crystal  space group  system  method  remark  result
ordered In0.25Ga0.25Al0.5P  P2221, #17  neutral point defect P_In, 32-atom cell  DFT-HSE06  -  computed widest gap near the Fermi level 0.611 eV; computed gap between filled and empty levels 0.000 eV
SrCa3Cu4  P3m1  -  r²SCAN+rVV10  -  density of states within about 0.4 eV of the Fermi level 0.579 states/eV per atom
Pt5RhY2  Pbam, #55  neutral point defect Vac_Pt (site 1 of 3), 32-atom cell  DFT-PBEsol  -  density of states within about 0.4 eV of the Fermi level 0.767 states/eV per atom
FeTaB4 (11-20) surface  P6/mmm, #191  9.3 Å film  DFT-r2SCAN  doubtful: the cells may be in different spin or electronic states, so their differences needn't come from the stated change  surface energy 2.76 J/m2
Pt3NiAl5  P3m1  -  PET-OMat-S (machine-learned potential)  without LO-TO splitting  highest zone-center phonon frequency 299 cm-1
Zn4Cd2S3Se3  Pm, #6  point defect Sb_Se (site 2 of 3), 1 in 6  DFT-r2SCAN  -  computed gap between filled and empty levels 0.000 eV
Al2FeMn  Cmcm, #63  -  DFT-PBEsol  -  formation energy -0.27 eV/atom
ordered Mg0.5Cd0.5S0.5Te0.5  R3m, #160  -  DFT-HSE06  -  computed smallest direct gap 1.213 eV
BaMg2O3  Immm  (100) surface, 8.9 Å film  r²SCAN+D3(BJ)  -  ionization energy 4.42 eV
InPdPtY  F-43m, #216  point defect Cu_Pt, 1 in 8  DFT-PBEsol  -  density of states within about 0.4 eV of the Fermi level 0.483 states/eV per atom
TiCoAl  I4mm  (100) surface, 5.6 Å film  DFT-HSE06  -  work function 3.52 eV
Y2MgN  P63/mmc, #194  point defect Co_Mg, 1 in 8  r²SCAN+rVV10  -  density of states within about 0.4 eV of the Fermi level 0.622 states/eV per atom; spin polarisation near the Fermi level -3.53 %; net spin moment of the cell 5.901 μB; largest spin moment on one atom 2.013 μB
ordered RbKAgAs0.75P0.25  Cm, #8  -  PET-OMAD-S+D3(BJ) (machine-learned potential)  -  formation energy -0.35 eV/atom
ordered ZnTe0.5Se0.5  P4mm, #99  -  r²SCAN+rVV10+SOC  -  volume 24.8 Å³/atom
ordered Sn0.1Ge0.2Si0.7  Imm2, #44  point defect Co_Si (site 4 of 7), 1 in 35  DFT-HSE06  -  computed widest gap near the Fermi level 0.412 eV; computed gap between filled and empty levels 0.000 eV
Zn3S2Se  P63mc, #186  point defect Te_S (site 1 of 2), 1 in 16  DFT-r2SCAN  -  substitution energy 1.25 eV